SnHfSSe3, 2D sheet
functional: hybrid DFT (HSE06)
IP: 6.54 eV

PbAsSe, sheet
functional: DFT (PBEsol)
IP: 5.73 eV

Cu2WS2Se2, 2D sheet, under an in-plane biaxial strain of +1.6%
functional: DFT (PBE)
remark: doubtful
IP: 5.58 eV

GeCrTe3, 2D sheet
functional: DFT (PBE)
IP: 4.96 eV

PbSb2Te4, 2D sheet
functional: hybrid DFT (HSE06)
IP: 5.43 eV

Ga2TeSe, 2D sheet, -1% uniaxial strain along the shortest lattice vector
functional: DFT (r2SCAN)
remark: doubtful
IP: 5.76 eV

MgSn5O6, sheet
functional: HSE06@PBE
remark: doubtful
IP: 5.69 eV

Pt3S3Te2Se, 2D sheet, under an in-plane biaxial strain of +1%
functional: DFT-LDA
remark: doubtful
IP: 5.24 eV

In4Se3S, 2D sheet
functional: DFT (PBEsol)
remark: doubtful
IP: 6.14 eV

NbWReS6, 2D sheet
functional: DFT (PBE)
IP: 5.73 eV

Bi2Te3, 2D sheet
functional: WC
IP: 5.30 eV

WSeTe, 2D sheet, under an in-plane biaxial strain of +1.5%
functional: DFT (r2SCAN)
remark: doubtful
IP: 4.81 eV